RPBE predicts that Ir3Au on Ru(0001) at a strain of −1%, a temperature of 170 °C and a pressure of 10000 Pa has a minimum exchange energy with the second layer of 0.19 eV and an O + H activation energy Ea of 1.32 eV.
Our DFT code (PBE) predicts that Rh3Au on Os(0001) at a strain of −2%, a temperature of 110 °C and a pressure of 10000 Pa has a minimum exchange energy with the second layer of 0.74 eV, an O + H activation energy Ea of 1.14 eV and a decimal logarithm of the time required for cleaning, in s of 0.57.
VASP (RPBE) gives +2% strained Os(0001) at 100 Pa and 160 °C a minimum exchange energy with the second layer of 0.00 eV, an O + H activation energy Ea of 1.53 eV, a forward activation energy of the OH + H step of 1.01 eV and a decimal logarithm of the time required for cleaning, in s of 5.75.
VASP (RPBE) gives Ni(111)-supported Cu3Ni a minimum exchange energy with the second layer of 0.24 eV, an OH adsorption energy minus the scaling prediction of -0.05 eV, an overpotential for oxygen electroreduction of 1.25 V and an overpotential for HER of 0.14 V.